DFT results

## aqueous half-reaction [SnF2(OH)2(H2O)2] + 2 H⁺ + 2 e⁻ ⇌ [SnF2(H2O)] + 3 H2O
ωB97M-V/SMD//B3LYP-D4 with 12 explicit outer waters plus a DLPNO-CCSD(T) correction found without them results
remark: the method's mean absolute error on like measurements is 0.09 V
standard reduction potential on the SHE scale: 0.10 V

## HfB₂ [#191], Ru incorporated on the Hf sublattice
r2SCAN results
remark: not checked against measurements; may not be converged with the cell's size
heat of solution of ruthenium (references: bulk Ru and bulk Hf): 4.65 eV

## monoclinic HfO₂, space group P21/c, lattice-matched to the polar phase's (101) plane under 0% biaxial strain, in its own preferred orientation by energy
r²SCAN+rVV10 results
remark: not checked against measurements; the monoclinic phase is strongly distorted
pseudocubic short-axis length: 5.019 Å
intermediate axis length of the pseudocubic unit cell: 5.139 Å
pseudocubic long-axis length: 5.503 Å

## MgAlSi [#62]
PBEsol + Boltzmann transport results
remark: the same calculation in r2SCAN missed its lab check
electron-phonon resistivity at 673 K along [100]: 69.3 μΩ·cm
ρph along the b axis at 673 K: 18.2 μΩ·cm
electrical resistivity due to phonon scattering at 673 K, current along c: 24.1 μΩ·cm
phonon-limited electrical resistivity at 673 K, averaged over directions: 27.1 μΩ·cm

## aqueous [Cu(C2H4NO2)2(H2O)], square pyramidal, doublet, ligand bound by 2 amine N and 2 carboxyl O; ligand, in any protonation state: glycinate
ωB97M-V/SMD//B3LYP-D4 with 12 explicit outer waters results
total IAO charge on the outer water molecules: -0.17 e

## gas-phase dissociative electron attachment e⁻ + GaMe2(nBu) → GaMe2 + nBu⁻
ωB97M-V//ωB97X-D3(BJ) results
remark: not checked against measurements
minimum energy thermochemically required for the reaction at 0 K: 3.10 eV

## MoSi₂ [#139], Fe_Mo at the (110) stacking fault, one half-crystal displaced by 1/4[1-11] relative to the other
PBEsol on r²SCAN geometries results
remark: not checked against measurements; this method finds another magnetic state
segregation energy at the site closest to the fault plane (negative = bound): 0.082 eV
segregation energy at the lowest-energy site near the fault (negative = bound): 0.005 eV

## gaseous NbCl5(OH2), name: aquapentachloroniobium
ωB97M-V//ωB97X-D3(BJ) results
niobium 4d content of the orbital containing the added electron in the relaxed negative ion: 67 %
chlorine 3p content of the orbital containing the added electron in the relaxed negative ion: 26 %
share of the attached electron's orbital in the relaxed anion not accounted for by the isolated atoms' occupied shells: 7 %
RMS radius of the excess-electron orbital in the relaxed anion: 1.6 Å

## initially clean Cu(111) surface with H at a coverage of 13.7 × 10¹⁴ cm⁻², recoil ejection of Cu from the surface, kick along the outward normal to the Cu atom, which has 9 Cu-Cu and 3 Cu-H bonds to the surface and lies 0.79 Å below the highest atom, 0.66 nm² cell at 0 K, one trajectory after a recoil of 5.653 eV
r²SCAN molecular dynamics results
outward z-displacement of Cu at time 13.95 fs: 0.57 Å
outward z-displacement of Cu at time 24.95 fs: 1.00 Å
outward z-displacement of Cu at time 40.35 fs: 1.57 Å
outward z-displacement of Cu at time 55.75 fs: 2.07 Å
outward z-displacement of Cu at time 73.35 fs: 2.53 Å
outward z-displacement of Cu at time 97.55 fs: 3.02 Å

## Fe [#229], cleavage fracture on a (110) plane decorated with Sn_Fe substitutional defects, 4.55 Sn atoms/nm² (1 per 4 primitive surface cells), charge-neutral supercell, cleaved between atomic layers 1.97 Å apart
PBEsol results
remark: not checked against measurements
energy per unit cross-sectional area to cleave into two relaxed surfaces: 4.04 J/m2

## reaction Ti(Cp)* + H* → Ti* + CpH* on Al-terminated Al3Ti(110)
RPBE//rev-vdW-DF2 results
remark: the saddle is only one stage's, and another may be higher; DFT didn't follow the whole path
energy barrier measured from the isolated adsorbed reactants: 2.78 eV

## gas-phase reaction InPhCl2 → InCl2 + Ph
PBE0-D3(BJ) results
remark: not checked against measurements
DH_298 (bond dissociation enthalpy): 288.9 kJ/mol
reaction entropy at a temperature of 298 K and a pressure of 1 bar: 182 J/(mol K)